GGA-PBEsol run on In₃AlGaN₅ (Cm) finished: average nearest-neighbor distance around Ga (CN = 4) = 1.971 Å, average nearest-neighbor distance around Al (CN = 4) = 1.924 Å
GGA-PBEsol run on In₂GaAlN₄ (Pm) finished: average nearest-neighbor distance around Ga (CN = 4) = 1.957 Å, average nearest-neighbor distance around In (CN = 4) = 2.149 Å
GGA-PBEsol run on AlGa₃O₆ (Cm) finished: average nearest-neighbor distance around Ga (CN = 4) = 1.883 Å, average nearest-neighbor distance around Al (CN = 4) = 1.900 Å
GGA-PBEsol run on LuAlGa₂O₆ (Cm) finished: average nearest-neighbor distance around Ga (CN = 4) = 1.869 Å, average nearest-neighbor distance around Lu (CN = 4) = 2.184 Å